Compound & Method & Remark & Result \\
\hline
face-centered cubic Th(100) grown on fcc Cu(100), coincidence cell 3 & r2SCAN+rVV10 & - & work of separation 2.86 J/m²; shortest distance across 2.78 Å; contact potential -1.01 eV \\
PbFCl-type LaSF & r2SCAN+rVV10 & - & work of adhesion to Ag(001) by r2SCAN+rVV10 0.91 J/m²; energy of the interface with Ag(001) by r2SCAN+rVV10 1.12 J/m²; wetting ratio with Ag(001) by r2SCAN+rVV10 0.35 \\
Pm-3m YAg(110) on P21/m HfS3(001) & r2SCAN+rVV10 & - & shortest distance across 2.83 Å; interface dipole -1.30 eV \\
tetragonal SnF4(001) with a rock-salt NbN(100) overlayer & r2SCAN+rVV10 with HSE06 band edges & this method failed a lab check: a barrier's change between two metals on one substrate & electron barrier -0.0245 eV; hole barrier 5.57 eV \\